- the reaction Al(acac)* → Al* + acac* on Ru(10-15), acac: acetylacetonate: rev-vdW-DF2 (remark: this method puts whole depositions too far uphill) reaction energy with each species adsorbed separately 0.40 eV
- the reaction SiHCH3* → SiCH3* + H* on Mo(110): optB88-vdW//rev-vdW-DF2 (remark: not checked against measurements) reaction energy with each species adsorbed separately -0.38 eV